First-principles data

A Zn atom (with a share of the trapped electrons; neighbours O at 2.07, 2.17 and 2.21 Å; H at 1.74 Å; nearest metal Zn at 2.43 Å; 1.69 Å from the defect) at an O vacancy holding one H (charge -1; as H on metal; the missing O was bonded to 4 Zn; nearest metals Zn at 1.7 Å, Zn at 2.1 Å, Zn at 2.2 Å, Zn at 2.7 Å and Ga at 3.1 Å) in non-crystalline Ga-Zn oxide of metal composition Ga:Zn = 1:5 was studied in r2SCAN ΔSCF (remark: not checked against measurements; a learned potential made the glass; it may ionize in a larger cell; metals trap two of the electrons, and in HSE06 such forms are almost never as stable as charge +1; without the cell's charged background, about 0.2 eV higher per unit of positive charge), where its Zn 2p core-level binding energy shift relative to the Zn average in the defect-free film equals -0.14 eV.
An oxygen divacancy in InGaZnO4 (IGZO) in No. 10 (Ga and Zn ordered in rows, charge +2, on the O site with 1 Zn at 1.98 Å and 3 In at 2.15 to 2.17 Å, atom: Zn with 4 O at 1.89 to 2.09 Å, 2.2 Å from the defect) was studied in r2SCAN ΔSCF (remark: such values missed their lab check, which had only other elements), where its Zn 2p core-level shift (CLS) referenced to the ideal bulk crystal equals 0.87 eV, its initial-state component of the zinc 2p XPS chemical shift, referenced to the defect-free host equals 1.12 eV and its final-state term of the Zn 2p CLS (referenced to the defect-free bulk) equals -0.25 eV.
A Zn atom (bonded to 4 O at 1.88 to 2.13 Å; 2.2 Å from the defect's centre; 4.3 Å into the amorphous InGa3Zn2O8 from the interface) at an O vacancy (charge +2; 2.5 Å into the amorphous InGa3Zn2O8 from the interface) in a stack of a-HfO2 on a-InGa3Zn2O8 was studied in r2SCAN ΔSCF on HSE06 geometries (remark: atoms' shifts narrowly missed their lab check; one small model of the interface; includes a wider rearrangement of the stack), where its defect-induced shift in the Zn 2p binding energy of the same atom equals 1.01 eV.
Within r2SCAN ΔSCF, a metal with a share of the trapped electrons at an O vacancy (charge 0) in In-Ga-Zn oxide (amorphous, 2:1:1 metal atomic ratio) (remark: not checked against measurements; a learned potential made the glass; some sites may ionize in a larger cell) is found to have a maximum ΔE_B(Zn 2p) over 5 Zn-occupied sites, referenced to the mean for Zn in the defect-free film of 0.50 eV and an intersite spread in the chemical shift of the Zn 2p photoelectron binding energy (1σ, restricted to the 5 sites where that atom is Zn) of 0.27 eV.
A Zn atom (neighbours O at 1.92, 1.95 and 2.02 Å; H at 1.65 Å; nearest metal Zn at 2.99 Å; 1.65 Å from the defect) at an O vacancy holding one H (charge -1; as H on metal; the missing O was bonded to 1 In, 2 Ga and 1 Zn; nearest metals Ga at 1.7 Å, Ga at 1.7 Å, Zn at 1.9 Å, In at 2.6 Å and Ga at 3.2 Å) in In-Ga-Zn oxide (amorphous, 1:3:6 metal atomic ratio) was studied in HSE06 ΔSCF on r2SCAN geometries (remark: not checked against measurements; a learned potential made the glass; metals trap two of the electrons, and in HSE06 such forms are almost never as stable as charge +1; without the cell's charged background, about 0.2 eV higher per unit of positive charge), where its Zn 2p core-level binding energy shift relative to the Zn average in the defect-free film equals -0.02 eV.
A Zn atom (with a share of the trapped electrons; neighbours O at 1.94, 2.03 and 2.07 Å; nearest metal Zn at 2.59 Å; 4.35 Å from the defect) at interstitial H (charge -1; as a hydroxyl; nearest metals Zn at 2.3 Å, Zn at 2.4 Å, Ga at 2.6 Å, Ga at 2.6 Å and Ga at 2.9 Å) in non-crystalline Ga-Zn oxide of metal composition Ga:Zn = 1:2 was studied in LAK ΔSCF on r2SCAN geometries (remark: not checked against measurements; a learned potential made the glass; metals trap two of the electrons, and in HSE06 such forms are almost never as stable as charge +1; without the cell's charged background, about 0.2 eV higher per unit of positive charge), where its Zn 2p core-level binding energy shift relative to the Zn average in the defect-free film equals -0.07 eV.
Within LAK ΔSCF on r2SCAN geometries, a Zn atom (with a share of the trapped electrons; neighbours O at 1.93, 1.95 and 2.08 Å; nearest metal Zn at 2.44 Å; 1.69 Å from the defect) at an O vacancy holding one H (charge -1; as H on metal; the missing O was bonded to 4 Zn; nearest metals Zn at 1.3 Å, Zn at 1.7 Å, Zn at 1.7 Å, Zn at 2.8 Å and In at 3.3 Å) in non-crystalline In-Zn oxide of metal composition In:Zn = 1:3 (remark: not checked against measurements; a learned potential made the glass; it may ionize in a larger cell; metals trap two of the electrons, and in HSE06 such forms are almost never as stable as charge +1; includes a lasting rearrangement of the glass; without the cell's charged background, about 0.2 eV higher per unit of positive charge) is found to have a Zn 2p core-level binding energy shift relative to the Zn average in the defect-free film of -0.33 eV.
Within HSE06 ΔSCF on r2SCAN geometries, a Zn atom (neighbours O at 1.91, 1.96, 1.99 and 2.02 Å; nearest metal Zn at 3.07 Å; 2.67 Å from the defect) at interstitial H (charge +1; as a hydroxyl; nearest metals Zn at 2.5 Å, Zn at 2.7 Å, Zn at 2.8 Å, In at 2.9 Å and Ga at 3.6 Å) in amorphous In-Ga-Zn oxide (In:Ga:Zn = 4:2:3) (remark: not checked against measurements; a learned potential made the glass; without the cell's charged background, about 0.2 eV higher per unit of positive charge) is found to have a Zn 2p core-level binding energy shift relative to the Zn average in the defect-free film of 0.43 eV.
Within r2SCAN ΔSCF, a nitrogen dopant on an oxygen site in ZnO (zinc oxide) (charge -1, atom: Zn with 1 N at 1.91 Å and 3 O at 2.01 to 2.02 Å, 1.9 Å from the defect) (remark: such values missed their lab check, which had only other elements) is found to have a Zn 2p core-level shift (CLS) referenced to the ideal bulk crystal of -0.97 eV, an initial-state component of the zinc 2p XPS chemical shift, referenced to the defect-free host of -0.67 eV and a final-state term of the Zn 2p CLS (referenced to the defect-free bulk) of -0.30 eV.
A Zn atom (neighbours O at 2.00, 2.00, 2.02, 2.05 and 2.44 Å; nearest metal Zn at 2.90 Å; 2.25 Å from the defect) at an O vacancy (charge +2; the missing O was bonded to 2 In and 2 Zn; nearest metals Zn at 2.3 Å, In at 2.4 Å, Zn at 2.5 Å, In at 2.6 Å and Zn at 3.0 Å) in amorphous In-Ga-Zn oxide (In:Ga:Zn = 5:1:6) was studied in HSE06 ΔSCF on r2SCAN geometries (remark: not checked against measurements; a learned potential made the glass; without the cell's charged background, about 0.2 eV higher per unit of positive charge), where its Zn 2p core-level binding energy shift relative to the Zn average in the defect-free film equals 0.42 eV.
Within r2SCAN ΔSCF, a Zn atom (neighbours O at 2.04, 2.07, 2.23, 2.29 and 2.39 Å; H at 1.71 Å; nearest metal Zn at 2.74 Å; 1.71 Å from the defect) at an O vacancy holding two H (charge 0; as two H on metals; the missing O was bonded to 2 In and 2 Zn; nearest metals Zn at 1.9 Å, In at 2.1 Å, In at 2.2 Å, Zn at 3.0 Å and Zn at 3.3 Å) in amorphous In-Zn oxide (In:Zn = 1:2) (remark: not checked against measurements; a learned potential made the glass) is found to have a Zn 2p core-level binding energy shift relative to the Zn average in the defect-free film of -0.22 eV.
A Zn atom (neighbours O at 1.90, 1.92, 2.02 and 2.15 Å; nearest metal Zn at 2.92 Å; 2.46 Å from the defect) at interstitial H (charge +1; as a hydroxyl; nearest metals Zn at 2.3 Å, Zn at 2.5 Å, Ga at 2.5 Å, In at 2.9 Å and Ga at 3.0 Å) in In-Ga-Zn oxide (amorphous, 1:1:2 metal atomic ratio) was studied in HSE06 ΔSCF on r2SCAN geometries (remark: not checked against measurements; a learned potential made the glass; without the cell's charged background, about 0.2 eV higher per unit of positive charge), where its Zn 2p core-level binding energy shift relative to the Zn average in the defect-free film equals 0.35 eV.
Within PBEsol ΔSCF on HSE06 geometries, a Zn atom (bonded to 3 O at 1.94 to 2.00 Å and 1 In at 2.75 Å; 2.1 Å from the defect's centre; 1.5 Å into the amorphous In3GaZn2O8 from the interface) at an O vacancy with added 2 H (charge +2; 2.0 Å into the amorphous In3GaZn2O8 from the interface) in a stack of a-Al2O3 on a-In3GaZn2O8 (remark: atoms' shifts narrowly missed their lab check; one small model of the interface; includes a wider rearrangement of the stack; the passivant doesn't stay bonded at the defect) is found to have a defect-induced shift in the Zn 2p binding energy of the same atom of 0.51 eV, an initial-state term of ΔE_B(Zn 2p) relative to the same atom in the defect-free model of 0.99 eV and a screening part of the defect-induced Zn 2p core-level shift (same atom, with vs. without the defect) of -0.48 eV.
Within HSE06 ΔSCF on r2SCAN geometries, a Zn atom (neighbours O at 1.96, 1.97 and 2.14 Å; H at 1.63 Å; nearest metal Zn at 2.90 Å; 1.63 Å from the defect) at interstitial H (charge -1; as H on metal; nearest metals Zn at 1.6 Å, Zn at 1.8 Å, In at 2.6 Å, In at 2.8 Å and Zn at 3.2 Å) in non-crystalline In-Zn oxide of metal composition In:Zn = 1:1 (remark: not checked against measurements; a learned potential made the glass; usually not the lowest form at this charge; includes a lasting rearrangement of the glass; without the cell's charged background, about 0.2 eV higher per unit of positive charge) is found to have a Zn 2p core-level binding energy shift relative to the Zn average in the defect-free film of 0.19 eV.
A Zn atom (with a share of the trapped electrons; neighbours O at 2.00, 2.01 and 2.06 Å; nearest metal Ga at 2.56 Å; 1.79 Å from the defect) at an O vacancy (charge 0; the missing O was bonded to 1 Ga and 3 Zn; nearest metals Zn at 1.5 Å, Ga at 1.7 Å, Zn at 1.8 Å, Zn at 2.5 Å and Ga at 3.3 Å) in non-crystalline Ga-Zn oxide of metal composition Ga:Zn = 1:1 was studied in r2SCAN ΔSCF (remark: not checked against measurements; a learned potential made the glass), where its Zn 2p core-level binding energy shift relative to the Zn average in the defect-free film equals 0.29 eV.
A Zn atom (neighbours O at 1.96, 2.00 and 2.00 Å; H at 1.69 and 2.07 Å; nearest metal Ga at 2.94 Å; 1.69 Å from the defect) at an O vacancy holding two H (charge 0; as two H on metals; the missing O was bonded to 1 In, 1 Ga and 2 Zn; nearest metals Zn at 1.7 Å, Ga at 1.9 Å, Zn at 2.3 Å, In at 2.4 Å and Zn at 3.5 Å) in In-Ga-Zn oxide (amorphous, 1:3:2 metal atomic ratio) was studied in LAK ΔSCF on r2SCAN geometries (remark: not checked against measurements; a learned potential made the glass), where its Zn 2p core-level binding energy shift relative to the Zn average in the defect-free film equals -0.12 eV.